Simulation summary

[r2SCAN+rVV10] Janus monolayer PbGeS₂ of SnS type with Ge–S in the top sublayer and Pb–S in the bottom sublayer, in a form that is relaxed from a start with the two planes slid opposite ways, and the metals close together between the chalcogens, on the polar form's lattice (remark: not checked against measurements): energy difference ΔE relative to the polar phase = 355.21 meV per 4-atom cell
[RPBE on rescaled r2SCAN geometries] TaAs [I4₁md, No. 109], freestanding 1.17-nm-thick (001)-oriented thin film, 8-atomic-layer slab, asymmetric termination, ordered O adsorption on the Ta-terminated top side at a coverage of 8.4 × 10¹⁴ atoms/cm² (remark: not checked against measurements): adsorption energy per O atom relative to ½ O₂ (negative = bound, no ZPE) = -4.34 eV
[optB88-vdW//rev-vdW-DF2] NH₃/Ru(101̄5) precovered with p-cymene at a density of 0.6 nm⁻², 1.69 nm² cell, cymene: p-cymene (remark: the same calculation in rev-vdW-DF2 missed its lab check on clean surfaces; the search may have missed a lower arrangement of the layer; the clean surface's cell may differ in width): change in adsorption energy relative to the clean surface (positive = weaker binding) = 0.12 eV
[PBEsol] hydroxyl-covered monoclinic HfO₂(001) with 7.6 bridged OH groups per nm², band of the O-H stretch of OH bonded to two Hf (3 modes per cell) at the reacting site before the step O-H* + MoO2Cl2 → O-MoO2Cl* + HCl, slab model with a cell area of 1.1 nm² (remark: not checked against measurements): IR intensity per cell with the field normal to the surface = 31 km/mol
[r2SCAN with HSE06 band edges] HfSiO₄ [I4₁/amd, No. 141], interstitial Cu, best-case growth conditions for incorporation, μ_Cu = 0 eV with the elemental standard state as zero (remark: a lower state may be missing; not checked against measurements): defect formation energy of the +2 charge state for EF at the valence band edge = -2.27 eV, defect formation energy of the +1 charge state for EF at the valence band edge = -0.19 eV, defect formation energy of the 0 charge state for EF at the valence band edge = 5.92 eV, defect formation energy of the -1 charge state for EF at the valence band edge = 11.07 eV, defect formation enthalpy with the Fermi energy at midgap = 3.43 eV
[HSE06 ΔSCF on r2SCAN+rVV10 geometries] hydroxylated α-cristobalite SiO₂(101) (single silanols, 4.9 OH/nm²), surface O atom (bonded to H and Si, and to Ni of the adsorbate; donating an H bond to O; 0.3 Å below the adsorbate-free surface's top heavy atom) beside the adsorbed product of the step Ni(CO)4 → Ni(CO)3* + CO, areal coverage of 0.61 per square nanometer (remark: its lab check passed, but had no case like this; the product may have lower forms): binding energy Eb of the oxygen 1s level with respect to the vacuum level of the surface without adsorbates (calibrated to one measured line) = 538.73 eV, ΔBE(O 1s) vs. the substrate peak = 0.78 eV
[PBEsol on rescaled r2SCAN geometries] Ir [Fm3̄m, No. 225], decohesion at a (111) layer of lead atoms substituting for iridium, lead sheet concentration 3.91/nm², equivalent to 1 in every 4 primitive planar cells, neutral supercell, split at an interlayer distance of 2.22 Å (remark: not checked against measurements): Griffith work of fracture after relaxation (both fracture surfaces together) = 3.28 J/m^2
[harmonic transition-state theory on optB88-vdW//rev-vdW-DF2] the reaction MoN(PF3)* → Mo(PF3)* + N* on Mo/N-terminated β-Mo2N(001) (remark: the same calculation in rev-vdW-DF2 missed its lab check on barriers): log10 of the reverse rate constant in s⁻¹ at 300 °C, per site at unit coverages = 5.2
[r2SCAN-D4//ωB97X-D3(BJ)] gas-phase ligand exchange Ni(CH2CHCH2)Cp + SiH2I2 → NiCpI + SiH2ICH2CHCH2 (remark: not checked against measurements): activation enthalpy ΔH‡ at 298 K for the triplet pathway from isolated reactants = 106.9 kJ mol⁻¹
[LDA] vacancy-compensated Mg-doped Pca2₁ HfO₂, Mg on 6.25% of cation sites and vacancies on 3.12% of O sites, film orientation (111), biaxial strain -2%, one Hf₃₀Mg₂O₆₂ SQS, switching path: uniform, via tetragonal (remark: not checked against measurements; the tetragonal structure is distorted): polarization reversal barrier = 34.3 meV per formula unit, end-point energy difference of the switching path (final minus initial) at fixed dopant arrangement = 11.6 meV per formula unit, ferroelectric polarization Ps along c, half of the total reversal 2P_s = 47.6 μC/cm²
[DD-PBE0 on HSE06 geometries] diamond (C), complex formed by substitutional N and substitutional Si, charge 0, spin 1/2, about Cs symmetry, nucleus: C with 4 C at 1.53 to 1.54 Å, 3.72 Å from the atom with the most spin, mean of 2 alike: A_iso(¹³C) = 13.0 MHz, ¹³C anisotropic hyperfine parameter b (A∥ = a + 2b) = 1.21 MHz, Voronoi spin population of the atom = 0.010 electrons
[r2SCAN molecular dynamics] bare RuAl(110) surface, recoil ejection of Ru from the surface, kick along the outward normal to the Ru atom, which has 4 Ru-Ru and 6 Ru-Al bonds to the surface and is outermost, 1.00 nm² cell at 0 K, one trajectory after a recoil of 7.863 eV: potential energy change at 14.7 fs = 0.79 eV, potential energy change at 27.36 fs = 1.86 eV, potential energy change at 44.26 fs = 3.23 eV, potential energy change at 63.91 fs = 4.49 eV, potential energy change at 83 fs = 5.53 eV, potential energy change at 114.17 fs = 6.52 eV
[TASK on r2SCAN geometries] AlSb (F-43m) with Mg on 1.56% of the Al sites (2.7×10²⁰ cm⁻³), periodic array of neutral dopants, at the undoped r2SCAN+rVV10 lattice, no spin-orbit coupling (remark: not checked against measurements): Fermi energy measured down from the top of the valence band in the dopant-free host with as many holes and a uniform neutralizing background = 0.115 eV
[r2SCAN-D4/SMD//B3LYP-D4] the aqueous cleavage of the Si-N bond of SiF2-NH in the ring SiF2NH(SiH2NH) (a cluster model of silicon nitride) by HF with H3O⁺, 3 further explicit waters, etchant at 1 mol/L, its parts already together, associative path (remark: this method missed its lab check): free energy of the pre-reaction complex with respect to the isolated reactants at 25 °C = 29.5 kJ mol⁻¹, ΔG for forming the first intermediate, an adduct, from the separate reactants at 25 °C = -82.1 kJ mol⁻¹, ΔG(separated reactants → adduct Int2) at 25 °C = -80.4 kJ mol⁻¹, free energy of the product complex with respect to the isolated reactants at 25 °C = -144.2 kJ mol⁻¹
[LC-ωPBE-D3(BJ)/SMD//B3LYP-D4] H₂PO₄⁻-mediated Si–N bond breaking in the Si(NH₂)(OH)₂-NHSiH₃ cluster model of silicon nitride in water, associative alternative to the lowest reaction path identified, at 1 M etchant with 3 more explicit waters (remark: this method missed its lab check; ωB97M-V's Si-N barriers are far below those from measured etch rates): effective activation Gibbs energy at 25 °C (maximum rise above the lowest preceding minimum, reactants included) = 41.2 kJ mol⁻¹
[HSE06 on r2SCAN geometries] In-Ga-Zn oxide (amorphous, 5:1:6 metal atomic ratio), Zn atom (bonded to 4 O; 3.52 Å from the defect) at an O vacancy with one H 2.1 Å away (charge -1; as H on metal; the missing O was bonded to 2 In and 2 Zn; the metals nearest to the vacant site are In at 1.4 Å, Zn at 2.2 Å, Zn at 2.6 Å, Zn at 2.7 Å and In at 2.7 Å) (remark: such values missed their lab check; a learned potential made the glass; the structure isn't a minimum in HSE06; it may ionize in a larger cell; metals trap two of the electrons, and in HSE06 such forms are almost never as stable as charge +1): QCC C_Q for Zn-67 = 13.3 MHz
[transition-state theory on ωB97M-V//r2SCAN+rVV10] (2×1)-reconstructed Ge(100) with SH/H-capped dimers (one of each per dimer), every SH on the same side of the row, etch step (*Ge)2(*GeH)Ge(SH) + HF(g) + HF(g) → (*Ge)2(*GeH)GeF + HF(g) + H2S(g) (HF replacing SH, with a second HF as the proton's relay), site atom Ge initially bonded to S (2.26 Å) and three Ge (2.45, 2.46, 2.50 Å), 1.28 nm² supercell (remark: r2SCAN+rVV10 missed its lab check on barriers): log10 of the rate coefficient in s⁻¹ for crossing the activation barrier from the adsorbed state, 25 °C = -6.2, log10 of the rate coefficient in s⁻¹ for crossing the activation barrier from the adsorbed state, 250 °C = 1.6, log10 of the rate coefficient in s⁻¹ for crossing the activation barrier from the adsorbed state, 600 °C = 5.8
[rev-vdW-DF2] bare monoclinic ZrO2(001), ordered monolayer of the alcohol C12H26O (R-OH → RO* + H*, R = dodecyl, H* on a surface anion), 3.73 molecules per nm², 1 per cell: total number of gauche linkages in the tails = 0 per cell, average number of molecule–surface bonds = 2 per molecule, average O–Zr bond length (molecule–surface) = 2.18 Å
[HSE06 on r2SCAN+rVV10 geometries] 2H-WSe2 (P63/mmc) with V on 12.5% of the W sites (2.0×10²¹ cm⁻³), bulk layered crystal, periodic array of neutral dopants, at the undoped r2SCAN+rVV10 lattice, no spin-orbit coupling (remark: not checked against measurements; one dopant per cell can't show mixed charge states): number of mobile carriers per dopant in the bands of the host = 0.00
[r2SCAN with semicore states] In-Ga-Zn oxide (amorphous, 1:4:1 metal atomic ratio), Zn atom (bonded to 4 O at 1.89 to 2.09 Å), quenched sample no. 8, free of defects (remark: such values missed their lab check; a learned potential made the glass): QCC C_Q for Zn-67 = 23.9 MHz
[ωB97M-V/SMD//B3LYP-D4] the first intermediate in the aqueous cleavage of the Si-Ge bond of SiH2(GeH3)-GeH3 (a cluster model of SiGe) by OH⁻, 6 further explicit waters, etchant at 1 mol/L, associative path; at this point: adduct: Wiberg bond index of the Si–Ge bond to the leaving group = 0.96, IAO atomic charge at the Si centre = 0.76 e, q_IAO(leaving Ge) = 0.17 e, bond order (Wiberg) of the new Si–O linkage = 0.56
[LC-ωPBE-D3(BJ)/SMD//B3LYP-D4] the aqueous cleavage of the Si-O bond of SiF3-OSiH3 (a cluster model of SiO2) by F⁻, 4 further explicit waters, etchant at 1 mol/L, associative path (remark: this method missed its lab check; the change with temperature is unreliable): log10 of the per-bond transition state theory rate in s⁻¹ at 80 °C in 1 M etchant = 7.3
[rev-vdW-DF2] the reaction cyclo[CH2CH2CH2CHCH2CH2CHCH]* → cod* + H* on Rh(100), cod: 1,5-cyclooctadiene: TS C···H distance (bond cleavage) = 1.37 Å, magnitude of the TS imaginary frequency with the slab atoms held fixed = 305 cm-1, net Bader charge of the adsorbate at the transition state = -0.09 e, change in forward activation energy on including zero-point energy = -0.09 eV
[DD-r2SCAN] CdTe, Ta substitutional on Cd, total magnetization (μB): 0 for q = +3, 1 for q = +2 (remark: from an extrapolated curve; such barriers missed their lab check, and real ones can be far lower): electron capture barrier Eb (classical, CCD, initial charge state q = +3) = 1.10 eV
[RPBE ΔSCF on r2SCAN+rVV10 geometries] bare Ta(110), surface Ta atom (bonded to 10 Ta, and to C and Ru of the adsorbate; level with the adsorbate-free surface's top heavy atom; one of 3 alike) beside the adsorbed product of the step Ru(dmbd)(CO)3 → Ru(dmbd)(CO)2* + CO* (dmbd = 2,3-dimethylbutadiene), coverage 0.81 per nm² (remark: its lab check passed, but had no case like this; the product may have lower forms): Ta 4f7/2 BE (vs. EF, one-point calibration to experiment) = 21.98 eV, ΔBE(Ta 4f7/2) vs. the substrate peak = 0.42 eV
[ωB97M-V//ωB97X-D3(BJ)] gaseous Ge(dmae), name: (2-dimethylaminoethoxo)germanium (remark: not checked against measurements): adiabatic ionization energy = 5.24 eV
[PBEsol ΔSCF on r2SCAN+rVV10 geometries] clean Mo(110) surface, C atom (in C8H20N2Si; bonded to 3 H and C; 3.1 Å above the adsorbate-free surface's top heavy atom; one of 2 alike) of reacted SiH2(NEt2)2 (split into C8H21N2Si (on Mo) and H (on Mo)), areal coverage of 0.65 per square nanometer (remark: its lab check passed, but had no case like this; other products may be lower): C 1s BE (vs. EF, one-point calibration to experiment) = 284.63 eV
[PBEsol] 2-atom Mo cluster on clean beta-phase Si₃N₄(0001), putative global minimum, unreacted with the surface (remark: the same calculation in r2SCAN+rVV10 missed its lab check; an atom lies within the surface; the intact adatom is only metastable; the surface is metastable, as it has a lower form): island binding energy per atom with respect to well-separated adatoms (> 0 if bound) = 0.51 eV, ΔE for detaching one adatom to infinite separation on the surface = 1.02 eV
[PBEsol on HSE06 geometries] AlN, complex formed by a Zn substitutional on Al and an Al-site vacancy, charge 0, spin 1, about Cs symmetry, nucleus: N with 2 Al at 1.85 Å and 1 Zn at 1.98 Å, 3.51 Å from the atom with the most spin (remark: the ground state is unsure; may be spin-contaminated): isotropic ¹⁴N hfcc = -4.42 MHz, ¹⁴N anisotropic hyperfine constant b (A∥ = a + 2b) = -11.1 MHz, e²Qq/h (¹⁴N) = 5.87 MHz, Voronoi spin population of the atom = -0.471 electrons
[r2SCAN+rVV10] Ge/Sn co-substituted Pca2₁ ZrO₂ (Ge on 3.12% of cation sites, Sn on 3.12% of cation sites), relaxed lattice parameters and positions (zero stress), one Zr₃₀GeSnO₆₄ SQS, no configurational averaging: mean static dielectric constant at fixed strain = 25.6, clamped static relative permittivity along a (long axis) = 20.7, b-axis static k value at fixed strain = 27.3, low-frequency dielectric constant along [001], the polar axis, at constant strain = 28.7
[r2SCAN+rVV10] ZnF₂(110) with a single ZnF₂ unit added, ligand transfer F* + TiCl4 → Cl* + TiFCl3, which hands Cl to the added Zn atom (originally bonded to 5 F), in-plane supercell area: 1.65 nm2 (remark: this method missed its lab check on barriers; a higher saddle may lie on the way; a lower path may exist; a more strongly bound state lies off this path; the product has a lower form; the saddle may be that of another motion): overall activation barrier including product desorption (maximum energy increase from any state to a subsequent one) = 1.58 eV
[HISS] C vacancy with added 2 H near the interface of nitrided SiO2 on the polar faces of 4H-SiC, interface 1 of nitrided SiO₂ on Si-face 4H-SiC (0001), 3.8 Å into the 4H-SiC (remark: one site in one model; not checked against measurements): binding energy (positive if bound) relative to 2 free H atoms (Fermi level at mid-gap of 4H-SiC) = 4.92 eV, binding energy (positive if bound) relative to 2 free H atoms (Fermi level at the CBM of 4H-SiC) = 4.03 eV